DFT results

Formula; System; Method; on-site magnetic moment of Co in the -2 charge state, integrated over the PAW sphere [μB]; on-site magnetic moment of Co in the -3 charge state, integrated over the PAW sphere [μB]
rutile titania; Co dopant on a Ti site; r2SCAN meta-GGA; 2.62; 2.10